Q: What does DFT-PBEsol give for K2MgSnTe4(100) (space group I-42m) (17.1 Å thick)?
A: The ionization potential is 5.47 eV.

Task: estimate the DFT-PBEsol result for Cs2Tl3Cl5(100) (space group C2/m) (20.0 Å thick).
Answer: ionization potential 5.14 eV

Task: estimate the DFT-r2SCAN result for the (11-20) surface of RbKAg2Te2 (space group P-3m1) (9.5 Å film).
Answer: ionization potential 4.58 eV

Task: estimate the HSE03 result for an ultrathin sheet of ordered WSe1.5Te0.5 (remark: doubtful).
Answer: ionization potential 5.34 eV

Task: estimate the DFT-PBEsol result for an ultrathin sheet of MoO2Cl2.
Answer: ionization potential 8.02 eV

Task: estimate the r2SCAN+rVV10 result for an ultrathin sheet of CdBr2 (space group R-3m) (thickness of 3 layers).
Answer: ionization potential 7.56 eV

Q: What does optB86b-vdW give for ordered MgS0.5Se0.5(010) (space group Pmmn) (16.0 Å thick)?
A: The ionization potential is 5.13 eV.

Task: estimate the MS1 result for the (010) surface of GaAlNSb (space group Cc) (7.5 Å film).
Answer: ionization potential 4.47 eV

Task: estimate the DFT-PBEsol result for RbAu2PSe4(001) (space group I222) (13.1 Å thick).
Answer: ionization potential 5.09 eV

Task: estimate the DFT-PBEsol result for K2PbSn2Se4(010) (space group C2/m) (4.2 Å thick).
Answer: ionization potential 4.76 eV

Task: estimate the DFT-HSE06 result for ordered PbS0.5Se0.5(100) (space group P4/nmm) (13.0 Å thick).
Answer: ionization potential 4.84 eV

Task: estimate the DFT-r2SCAN result for ordered Mg0.5Zn0.5Te(010) (space group Pna2_1) (8.9 Å thick).
Answer: ionization potential 5.89 eV

Task: estimate the SOGGA result for the (010) surface of CdZn3S2Se2 (space group Cm) (9.9 Å film).
Answer: ionization potential 5.74 eV

Q: What does mTASK give for the (010) surface of AgZnGaTe3 (space group Cm) (4.3 Å film)?
A: The ionization potential is 5.22 eV.

Task: estimate the DFT-r2SCAN result for LuAgTe2(101) (space group P-42_1m) (7.7 Å thick).
Answer: ionization potential 5.50 eV

Task: estimate the DFT-HSE06 result for Pb2SnS2Te(10-10) (space group P-3m1) (11.1 Å thick) (remark: doubtful: the cell's symmetry or starting geometry may have kept it from a lower structure).
Answer: ionization potential 5.06 eV

Q: What does PBEsol+D3(BJ) give for BaPbF6(11-20) (space group R-3) (11.1 Å thick)?
A: The ionization potential is 9.02 eV.

Task: estimate the HSE12 result for RbLiSnCl6(11-20) (space group P312) (9.7 Å thick).
Answer: ionization potential 7.80 eV

Q: What does DFT-r2SCAN give for the (11-20) surface of CdZn2S2Te (space group P3m1) (10.2 Å film)?
A: The ionization potential is 5.59 eV.

Q: What does DFT-HSE06 give for the (100) surface of Ag2CdSiS4 (space group I-42m) (11.0 Å film)?
A: The ionization potential is 6.72 eV.

Q: What does HISS give for V2AgO6(100) (space group P-1) (3.5 Å thick)?
A: The ionization potential is 8.10 eV.

Q: What does r2SCAN+D3(BJ) give for an ultrathin sheet of 3R-Lu2CCl2 (thickness of 2 layers)?
A: The ionization potential is 5.82 eV.

Q: What does DFT (LDA) give for an ultrathin sheet of YBiO2I2 (remark: doubtful)?
A: The ionization potential is 6.40 eV.

Task: estimate the DFT-r2SCAN result for Mg5CdS6(010) (space group C2/m) (11.1 Å thick).
Answer: ionization potential 5.19 eV

Task: estimate the DFT-r2SCAN result for SnTaNbO6(010) (space group Cm) (5.8 Å thick).
Answer: ionization potential 7.08 eV

Task: estimate the TASK result for MgZn2P2(11-20) (space group P-3m1) (3.9 Å thick).
Answer: ionization potential 5.14 eV

Q: What does DFT-r2SCAN give for the (010) surface of Cd3Se2Te (space group Cc) (3.8 Å film)?
A: The ionization potential is 5.73 eV.

Task: estimate the DFT-HSE06 result for orthorhombic GdF3(010) (3.5 Å thick).
Answer: ionization potential 10.73 eV

Q: What does DFT-HSE06 give for the (010) surface of In2Ga2BAs5 (space group Cm) (5.9 Å film)?
A: The ionization potential is 5.32 eV.

Q: What does rVV10 give for KZnP(11-20) (space group P6_3/mmc) (8.1 Å thick)?
A: The ionization potential is 3.92 eV.

Q: What does optB88-vdW give for SrHN(001) (space group Cmcm) (16.3 Å thick)?
A: The ionization potential is 2.93 eV.

Q: What does HSEsol give for InMnF3(100) (space group Ama2) (4.1 Å thick) (remark: not the ground state)?
A: The ionization potential is 6.49 eV.